We ran r2SCAN+D3(BJ) on Si replacing Ga (SiGa) (site 1 of 6) in Ga₂TeS (space group Cm) (on 1 of 18 sublattice sites) (remark: doubtful) and found that its substitution energy is 1.6 eV. When a (001) film of Ni4S (about 10 Å thick) is calculated with PBEsol, the work function is 4.6 eV. We ran r2SCAN on Ta₂Nb₅TiC₆ (space group Amm2) and found that its formation energy is -0.7 eV per atom. We ran r2SCAN on BaCaZn (space group P4/mmm) and found that its formation energy is -0.1 eV per atom. When Pb₄BaTe₂S₃ (space group Imm2) is calculated with PET-OMat-S (machine-learned potential), the volume is 32 Å³ per atom. When a Ga₂CuAuO₄(11-20) slab (space group P-6m2) (film thickness 7.5 Å) is calculated with HISS+SOC, the calculated smallest direct gap is 1.821 eV. We ran LDA on Ga₄ZnMn₅ (space group P4/mmm) (remark: doubtful) and found that its density of states within about 0.2 eV of the Fermi level is 0.632 states/eV per atom. When a HgAs₂(11-20) slab (space group P-3m1) (film thickness 9.2 Å) is calculated with HSE06 (remark: doubtful: it includes the strain energy of another functional's geometry), the surface energy is 0.0 J/m². When the (010) surface of TiW2NbO8 (space group Cmm2) (10.3 Å film) is calculated with HSE06 (remark: doubtful: it includes the strain energy of another functional's geometry), the surface energy is 1.3 J/m². We ran r2SCAN+SOC on a Rh₂BaGe₂(101) slab (space group I4/mmm) (film thickness 11.8 Å) and found that its work function is 4.1 eV. We ran r2SCAN on a MnCaF₆(010) slab (space group C2/m) (film thickness 8.6 Å) and found that its electron affinity is 6.3 eV. When Sc₂SbS (space group R-3m) is calculated with PBEsol, the bulk modulus is 87 GPa.